Simulation summary

Compound, System, Functional, Remark, Result
InF3(01-12), "reaction InH* + 2 F* → In vacancy + InHF2(g) at a top In atom (originally bonded to 6 F), 1.17 nm² cell", RPBE//r2SCAN+rVV10, not checked against measurements; a state may be metastable, E_des(etch product) 2.39 eV
"freestanding (010)-oriented ZrO2 thin film 2 cation layers thick, cut from the ferroelectric orthorhombic Pca2_1 phase", "bare slab, in-plane cell relaxed, areas taken before relaxation, polar axis [001]", HSE06 on r2SCAN+rVV10 geometries, "not checked against measurements; the film left that phase as it relaxed, and what it became depends on the search; the k-mesh can miss a band edge", "mean IE of the two faces 9.37 eV; depth of the conduction band minimum below the vacuum level, averaged over both faces 3.15 eV; calculated energy gap (counting any surface states) 6.22 eV"